{"formula": "a-InGaZnO4 with 6.9 surface OH sites per nm²", "case": "band of the wag of CH2 bonded to C and N (mixed with the umbrella of CH3 bonded to C; 2 modes per cell) at the reacting site before the step O-H* + O-SiH2(NEt2)* → (O)2SiH2* + HNEt2 (earlier: SiH2(NEt2)2 binds at O-H and loses NEt2 as HNEt2), simulation cell of 1.2 nm²", "xc": "r2SCAN+rVV10", "remark": "one small patch, and a learned potential made the glass", "contribution of the assigned motion to the band [%]": 63}
{"formula": "α-cristobalite SiO2(101) with 4.9 single silanols per nm²", "case": "reaction O-B(OEt)2* + H2O → O-B(OH)(OEt)* + EtOH (co-reactant's ligand exchange; following O-H* + B(OEt)3 → O-B(OEt)2* + EtOH; the grafted B is bonded to one O of the surface), 1.63 nm² cell", "xc": "transition-state theory on HSE06-D3(BJ)//r2SCAN+rVV10 with a CCSD(T) cluster correction", "remark": "r2SCAN+rVV10 missed its lab check on barriers; the products lie above the transition state", "log_10 r for barrier crossing from the gas phase (r in s⁻¹ per unoccupied site, p = 1 Torr, T = 100 °C)": -1.4, "log_10 r for barrier crossing from the gas phase (r in s⁻¹ per unoccupied site, p = 1 Torr, T = 200 °C)": -1.0, "log_10 r for barrier crossing from the gas phase (r in s⁻¹ per unoccupied site, p = 1 Torr, T = 300 °C)": -0.7, "log_10 r for barrier crossing from the gas phase (r in s⁻¹ per unoccupied site, p = 1 Torr, T = 400 °C)": -0.5, "log10 k for the surface reaction of the adsorbed reactant (k in s⁻¹, 100 °C)": 1.4, "log10 k for the surface reaction of the adsorbed reactant (k in s⁻¹, 200 °C)": 3.5}
{"formula": "amorphous Ge2As3Se5 with one added Co atom", "case": "0 charge state, average over supercells", "xc": "DD-PBE0 on r2SCAN geometries", "remark": "not checked against measurements; a learned potential made the glass; the guest binds to a flaw of the glass in some cells; charge or spin leaves the guest in some cells; an electronic state is unsure; a lower path may be missing", "Em (10 Å, from lowest-energy site) [eV]": 1.23}
{"formula": "amorphous In-Ga-Zn oxide (In:Ga:Zn = 2:3:1)", "case": "Ga atom (bonded to 5 O; 3.95 Å from the defect) at an O vacancy (charge 0; the missing O was bonded to 1 In, 1 Ga and 1 Zn; nearest metals In at 1.8 Å, Ga at 2.0 Å, Zn at 2.2 Å, In at 3.3 Å and In at 3.5 Å)", "xc": "HSE06 on r2SCAN geometries", "remark": "such values missed their lab check; a learned potential made the glass; includes a lasting rearrangement of the glass; the sign means little, as η is near 1", "⁷¹Ga QCC (C_Q) [MHz]": -14.3}
{"formula": "RuCp2 adsorbed on bare Ge(111), with adatoms and rest atoms (2×2)", "case": "molecular adsorbate, areal density 0.60 nm⁻²", "xc": "HSE06-D3//r2SCAN+rVV10", "remark": "the same calculation in r2SCAN+rVV10 missed its lab check", "adsorption energy, negative when adsorption is favourable [eV]": -0.80}
{"formula": "GaN", "case": "B_i, q = +1, without phonon-carrier scattering, orientational average", "xc": "r2SCAN + T-matrix and Boltzmann transport", "remark": "this method missed its lab check on dopants that give free carriers; the defect's scattering is probably a little low", "κ_lat(300 K) at a defect concentration of 1×10¹⁷ cm⁻³ [W m-1 K-1]": 240, "κL at 300 K with 1 × 10¹⁸ defects/cm³ [W m-1 K-1]": 237, "lattice thermal conductivity κl (300 K, 1e19 defects/cm³) [W m-1 K-1]": 210, "lattice contribution to the thermal conductivity at 300 K with 1 × 10²⁰ defects per cm³ [W m-1 K-1]": 122, "300 K lattice thermal conductivity at a defect density of 1E21 cm-3 [W m-1 K-1]": 46.3}
{"formula": "reaction Mo((CH3)3CN)2(N(CH3)2)2* → Mo((CH3)3CN)2(N(CH3)2)* + N(CH3)2* on Mo(321) precovered with 5.4 CH3 per nm²", "case": "A = 1.67 nm²", "xc": "r2SCAN+rVV10//rev-vdW-DF2", "remark": "the same calculation in rev-vdW-DF2 missed its lab check on clean surfaces' barriers; the layer rearranges into a higher form than its reference, and a lower one may exist; an adsorbed state may be short-lived; the barrier may be far too high, as the path may not begin at the reactant's lowest pose; the saddle has no imaginary mode on a rigid slab; the search may have missed a lower arrangement of the layer", "barrier height from the adsorbed reactant to the transition state [eV]": 0.75}
{"formula": "O interstitial near SiO2 on both polar faces of GaN", "case": "5.1 Å into the GaN from interface 2, the N face, (000-1), of GaN against SiO2, bonded to 4 Ga at charge +2, bonded to 3 Ga at charge -2", "xc": "HSE06 hybrid DFT", "remark": "one site in one model; includes a wider rearrangement of the stack; the defect moves or rebonds away from this site; this method missed its lab check", "U_eff = E(q+1) + E(q−1) − 2E(q) at q = +1 [eV]": 0.00, "U_eff = E(q+1) + E(q−1) − 2E(q) at q = 0 [eV]": 1.92}
{"formula": "4H-CSi", "case": "V_Si–P_Si pair, 4H polytype, charge -2, C1 but nearly Cs symmetry, local vibrational mode: the 2nd highest of 3 found about its light atoms, mostly of atoms other than the defect's P, in a phonon gap", "xc": "HSE06 at r2SCAN's lattice", "remark": "its lab check passed, but had no case like this", "harmonic vibrational frequency [1/cm]": 733}
{"formula": "α-Al2O3", "sg": "R-3c", "case": "Na on Al's site, charge -1, spin 1/2, about C1 symmetry, nucleus: Al with 6 O at 1.78 to 2.03 Å, 1.96 Å from the atom with the most spin", "xc": "HSE06 hybrid DFT", "remark": "the isotropic part lacks core polarization", "principal ²⁷Al hyperfine coupling of smallest magnitude [MHz]": -13.2, "principal ²⁷Al hyperfine coupling of second-largest magnitude [MHz]": -15.5, "principal ²⁷Al hyperfine coupling of largest magnitude [MHz]": -16.1}
{"formula": "non-crystalline In-Ga oxide of metal composition In:Ga = 3:1", "case": "Ga atom (bonded to 4 O; to 5 O without the defect; 3.59 Å from the defect) at an O vacancy (charge +2; the missing O was bonded to 2 In and 2 Ga; nearest metals Ga at 2.2 Å, Ga at 2.3 Å, In at 2.3 Å, In at 2.4 Å and Ga at 3.6 Å)", "xc": "r2SCAN meta-GGA", "remark": "such values missed their lab check; a learned potential made the glass", "⁷¹Ga QCC (C_Q) [MHz]": 23.0, "electric-field-gradient (EFG) asymmetry η": 0.80}
{"formula": "surface decomposition of CH3O* to CH3* + O* on the Al termination of NiAl(100)", "xc": "harmonic transition-state theory on RPBE//rev-vdW-DF2", "log10 k_fwd (s⁻¹) at 200 °C": -1.1, "log10 k_fwd (s⁻¹) at 300 °C": 1.5, "log10 k_fwd (s⁻¹) at 400 °C": 3.4, "log10(k_rev/s⁻¹) at 300 °C, per site at unit coverages": -10.9}
{"formula": "H-decorated N_Si near the (001) Si–Si4O5N2 interface", "case": "at a depth of 2.1 Å in the Si from interface 1", "xc": "HISS", "remark": "one site in one model; includes a wider rearrangement of the stack; the passivant doesn't stay bonded at the defect; not checked against measurements", "energy gain on capture of a free H atom (positive if bound) without change of the charge state +1 [eV]": 1.71, "energy gain on capture of a free H atom (positive if bound) without change of the charge state 0 [eV]": 3.57, "binding energy Eb with respect to a free H atom (EF at the Si VBM, Eb > 0 if bound) [eV]": 2.43, "binding energy referenced to a single H atom in vacuum (Fermi level midway between the Si VBM and CBM, positive for exothermic binding) [eV]": 3.13, "hydrogen binding energy referenced to the free atom for a Fermi level at the silicon conduction band edge (positive when bound) [eV]": 3.57}
{"formula": "adsorbed SiH4 reacting with adsorbed Cl to give adsorbed SiH3 plus adsorbed HCl on the Si-terminated (110) surface of Mo3Si precovered with 8.9 Cl per nm²", "case": "A = 1.35 nm²", "xc": "RPBE//rev-vdW-DF2", "remark": "the layer rearranges into a higher form than its reference, and a lower one may exist", "ΔE‡ from the separately adsorbed reactants [eV]": 3.03, "reverse activation barrier from the separately adsorbed products [eV]": 2.43}
{"formula": "reaction SiH3N(CH3)2* → N(CH3)2* + SiH3* on Ni-terminated δ-Ni2Si(100) (axes b < a < c) precovered with 3.8 N(CH3)2 per nm²", "case": "A = 1.05 nm²", "xc": "harmonic transition-state theory on rev-vdW-DF2", "remark": "this method missed its lab check on clean surfaces' barriers; the surface itself rearranges; the layer rearranges into a higher form than its reference, and a lower one may exist; the barrier may be too high, as the path starts above the reactants' lowest state; may be too fast, as any rise to the separated fragments isn't counted", "log10 k_fwd (s⁻¹) at 200 °C": -10.2, "log10 k_fwd (s⁻¹) at 300 °C": -6.4, "log10 k_fwd (s⁻¹) at 400 °C": -3.8}
{"formula": "gaseous GaH2Me", "case": "name: dihydrido(methyl)gallium", "xc": "G0W0@ωB97X-D3(BJ)//ωB97X-D3(BJ)", "binding energy of the occupied level numbered 1 from the HOMO, degenerate sets counted once [eV]": 10.6}
{"formula": "Al3Ir", "sg": "P63/mmc", "case": "isolated [0001] wire in vacuum, 0.98 nm in diameter,, 38-atom Al28Ir10 repeat unit, axial transport at 300 K", "xc": "RPBE on rescaled r2SCAN geometries", "remark": "not checked against measurements; partly reconstructed from the ideal cut; run without spin, though it may be magnetic", "ballistic conductance [G₀]": 4.49, "ballistic conductance per unit area [×10¹⁵ S/m²]": 0.453, "ballistic conductance per unit area relative to bulk": 1.20, "conductivity normalised by its bulk value at the same constant τ": 0.789}
{"formula": "gaseous HfHF", "case": "name: fluorohydridohafnium", "xc": "binary-encounter-Bethe (BEB) theory on G0W0 levels//ωB97X-D3(BJ)", "remark": "not checked against measurements; spin-contaminated", "total ionization cross section at an incident electron energy of 50 eV [Å²]": 7.06, "total ionization cross section at an incident electron energy of 70 eV [Å²]": 7.17, "total ionization cross section at an incident electron energy of 100 eV [Å²]": 6.84, "total ionization cross section at an incident electron energy of 200 eV [Å²]": 5.41, "total ionization cross section at an incident electron energy of 500 eV [Å²]": 3.22, "total ionization cross section at an incident electron energy of 1000 eV [Å²]": 1.97}
{"formula": "Si", "case": "Zn_Si–Ge_Si pair, total magnetization (μB): 1 for q = -1, 0 for q = -2", "xc": "HISS", "mass-weighted displacement ΔQ between charge states -1 and -2 [amu^½ Å]": 1.66, "maximum displacement of any atom between the q = -1 and q = -2 geometries [Å]": 0.12}
{"formula": "monoclinic O2Zr", "case": "H_i–Y_Zr pair, charge +1, spin 1/2, about C1 symmetry, nucleus: H with 1 O at 0.98 Å and 1 Zr at 2.35 Å, part of the defect, 2.93 Å from the atom with the most spin", "xc": "HSE06 hybrid DFT", "remark": "a lower, rearranged state exists", "A_iso(¹H) [MHz]": -0.29, "electron–nuclear dipolar coupling A_dip of ¹H (A∥ = A_iso + 2A_dip) [MHz]": 1.94, "local spin population from Voronoi analysis [electrons]": -0.001}
{"formula": "non-crystalline In-Zn oxide of metal composition In:Zn = 5:1", "case": "In atom (bonded to 6 O; 2.76 Å from the defect) at an O vacancy holding two H (charge +2; as one H on metal and a hydroxyl; the missing O was bonded to 2 In and 1 Zn; nearest metals Zn at 1.8 Å, In at 2.2 Å, In at 2.5 Å, In at 3.4 Å and In at 3.4 Å)", "xc": "r2SCAN meta-GGA", "remark": "such values missed their lab check, which had only other elements; a learned potential made the glass", "¹¹⁵In nuclear quadrupole coupling constant (C_Q) [MHz]": -120, "electric-field-gradient (EFG) asymmetry η": 0.37}
{"formula": "BN", "sg": "F-43m", "case": "Ir on B's site", "xc": "r2SCAN with HSE06 band edges", "ZPL energy for hole capture by the 0 charge state [eV]": 2.98, "relaxation energy for hole capture in charge state 0 [eV]": 0.46, "average vibrational quantum for hole capture by a center of charge 0 [meV]": 118, "lower limit of the Huang-Rhys parameter for hole capture at q = 0": 3.9, "classical activation energy for non-radiative capture of a hole by the defect with charge 0 [eV]": 3.47, "emission FWHM at 300 K for hole capture in charge state 0 [eV]": 0.55}
{"formula": "monoclinic ZrO2(010) between TiN(001) electrodes with 5.5 more O per nm²", "case": "added F atom (bonded to 1 Ti at 2.08 Å and 2 Zr at 2.14 to 2.64 Å; 2.0 Å into the monoclinic ZrO2(010) from the electrode's outer plane) at F on O's site (2.0 Å into the monoclinic ZrO2(010) from the electrode's outer plane) in a stack", "xc": "r2SCAN meta-GGA", "remark": "one small model of the interface", "ground-state atoms-in-molecules (AIM) charge on F [e]": -0.79, "electron gain on the core-hole atom in bands within about 1 eV of the Fermi level": 0.00}
{"formula": "rhombohedral perovskite AlLaO3", "case": "O-vacancy-assisted migration of O-site F, path: the lowest for long-range travel, charge +1", "xc": "r2SCAN meta-GGA", "remark": "rough, as the host's stress is far from linear; a rival form or path lies close; the pair may not be bound; an unconfirmed saddle; not checked against measurements", "migration energy Em at ΔV/V0 = -1.5% (hydrostatic) [eV]": 3.033, "migration energy Em at ΔV/V0 = +1.5% (hydrostatic) [eV]": 2.777, "activation energy for migration under +2% biaxial strain in the (001) plane [eV]": 2.736}
{"formula": "fluorine-terminated rutile SnO2(110) at 9.3 F nm⁻²", "case": "reaction Sn* + 4 F* + 4 CH3OH(g) → Sn vacancy + Sn(OCH3)4(g) + 4 HF(g) at a top Sn atom (originally bonded to 5 O and 1 F), cell area 1.29 nm²", "xc": "ωB97M-V//r2SCAN+rVV10", "remark": "r2SCAN+rVV10 missed its lab check on which materials etch; sensitive to the slab's thickness", "overall reaction energy, normalized per atom removed [eV]": 7.17}
{"formula": "gas-phase reaction SiHI2N(CH3)2 + HI → SiI3N(CH3)2 + H2", "xc": "CCSD(T)//ωB97X-D3(BJ)", "reaction enthalpy ΔHr (298 K) [kJ/mol]": -64.0}
{"formula": "Re-doped 2H-MoS2 (P63/mmc) with 4.17% of Mo sites substituted (7.7×10²⁰ cm⁻³)", "case": "neutral dopants periodically arranged in the layered bulk, cell fixed to the undoped r2SCAN+rVV10 one, spin-orbit interaction omitted", "xc": "HSE06 on r2SCAN+rVV10 geometries", "remark": "this method missed its lab check", "calculated shift in bandgap energy from the undoped to the doped crystal (host-like band edges) [eV]": 0.002}
{"formula": "HCHO adsorbed on Ru(0001) precovered with 1.3 cod per nm²", "case": "1.59 nm² cell, cod: 1,5-cyclooctadiene", "xc": "r2SCAN+rVV10//rev-vdW-DF2", "remark": "the same calculation in rev-vdW-DF2 missed its lab check on clean surfaces", "surface binding energy of the adsorbate, Eb (negative if bound) [eV]": -1.65}
{"formula": "Ru2Al3", "sg": "I4/mmm", "case": "free-standing 0.66 nm thick (101) film, 11 atomic layers, both faces Al-terminated and cut 0.58 Å above the next Al layer, 300 K, current along [1-1-1]", "xc": "PBEsol on rescaled r2SCAN geometries", "remark": "not checked against measurements", "width-normalized ballistic conductance [G₀/nm]": 3.35, "ballistic conductance per unit area [×10¹⁵ S/m²]": 0.393, "ballistic conductance per unit area relative to bulk": 1.18, "conductivity normalised by its bulk value at the same constant τ": 1.06}
{"formula": "the gas-phase ligand exchange Mo(CH2CHCH2)Cp(CO)2 + SiCl4 → MoCpCl(CO)2 + SiCl3CH2CHCH2", "xc": "transition-state theory with Eckart tunneling on ωB97M-V//ωB97X-D3(BJ)", "remark": "not checked against measurements; part of the path wasn't followed, so the barrier may be higher", "decadic logarithm of the reaction rate constant in cm³ per molecule per second at 100 °C in the high-pressure limit": -38.3, "decadic logarithm of the reaction rate constant in cm³ per molecule per second at 200 °C in the high-pressure limit": -33.5, "decadic logarithm of the reaction rate constant in cm³ per molecule per second at 300 °C in the high-pressure limit": -30.3, "decadic logarithm of the reaction rate constant in cm³ per molecule per second at 400 °C in the high-pressure limit": -28.1}
{"formula": "non-crystalline In-Zn oxide of metal composition In:Zn = 2:1", "case": "In atom (bonded to 6 O at 2.11 to 2.43 Å), undefected host, quenched structure no. 4", "xc": "HSE06 on r2SCAN geometries", "remark": "such values missed their lab check, which had only other elements; a learned potential made the glass", "¹¹⁵In nuclear quadrupole coupling constant (C_Q) [MHz]": 221}
{"formula": "the gas-phase dissociative ionization e⁻ + BMe2(CH2Ph) → BMe2 + CH2Ph⁺ + 2 e⁻", "xc": "CCSD(T)//ωB97X-D3(BJ)", "remark": "not checked against measurements", "thermochemical threshold Eth(0 K) [eV]": 11.14}